[rev-vdW-DF2//r2SCAN+rVV10] Si(100)(2×1)-Cl, one Cl atop each dimer atom, etch step (*Ge)2(*GeCl)SiCl + Cl2(g) → (*Ge)2SiCl2 + *GeCl2 (Cl2 breaking the Si-Ge dimer bond; Ge in place of three of the site's Si neighbours), 1.18 nm² cell (remark: not checked against measurements): pre-reaction adsorption energy, negative for a bound state = -0.16 eV, reaction energy from the separated reactants to the product = -1.25 eV, ΔE (separated reactants → product, best site) = -1.33 eV
[rev-vdW-DF2//r2SCAN+rVV10] (101)-oriented α-cristobalite SiO2 with 4.9 single surface silanol groups per square nanometer, etch step (*O)SiF3 + HF(g) → *OH + SiF4(g) (HF breaking the last Si-O back bond), 1.63 nm² cell (remark: not checked against measurements): pre-reaction adsorption energy (negative = favorable) = -0.57 eV, ΔE (separated reactants → separated products) = -0.07 eV, ΔE_rxn from isolated reactants to adsorbed products (before desorption) = -0.32 eV, desorption energy E_des of the volatile product = 0.25 eV
[ωB97M-V//r2SCAN+rVV10 with a CCSD(T) cluster correction] dimerized Si0.5Ge0.5(100)-2×1 with one H adsorbed at each end of every dimer, reaction Si-H* + SiMe3(NMe2) → Si-SiMe3* + HNMe2 (ligand exchange on a hydrogen-ended surface), 1.22 nm² cell (remark: not checked against measurements; one random arrangement of the alloy): adsorption energy prior to reaction, negative for binding = -0.52 eV, ΔE_rxn from the separated reactants to the separated products = 0.05 eV, energy of reaction from isolated reactants to adsorbed products, before any product desorbs = -0.31 eV, energy of desorption of the gaseous product = 0.36 eV
[r2SCAN+rVV10] beta-Si3N4 (0001) surface, 6.0 NH2/nm² + 6.0 NH/nm², reaction N-H* + MoCl5 → N-MoCl4* + HCl (first ligand exchange), 1.50 nm² cell (remark: not checked against measurements): adsorption energy prior to reaction, negative for binding = -1.50 eV, energy of reaction from isolated reactants to adsorbed products, before any product desorbs = -1.10 eV
[ωB97M-V//r2SCAN+rVV10] bare anatase TiO2(101), reaction SiMe3(NMe2) → SiMe3* + NMe2* (dissociative adsorption), 1.16 nm² cell (remark: not checked against measurements): adsorption energy prior to reaction, negative for binding = -1.32 eV, reaction energy relative to the separated reactants = -1.36 eV
[r2SCAN+rVV10] bare p(2×2) reconstruction of Ge(100), dimers buckled, reaction SiMe3(NMe2) → SiMe3* + NMe2* (dissociative adsorption), 1.28 nm² cell (remark: not checked against measurements): adsorption energy prior to reaction, negative for binding = -1.45 eV, reaction energy relative to the separated reactants = -1.45 eV
[RPBE//r2SCAN+rVV10] hydroxylated m-HfO2(-111) (2.3 terminal OH nm⁻², 2.3 bridging OH nm⁻²), reaction O-H* + Ti(OiPr)4 → O-Ti(OiPr)3* + iPrOH (first ligand exchange), 1.31 nm² cell (remark: not checked against measurements): adsorption energy prior to reaction, negative for binding = 0.41 eV, ΔE_rxn from the separated reactants to the separated products = -0.64 eV, energy of reaction from isolated reactants to adsorbed products, before any product desorbs = 0.94 eV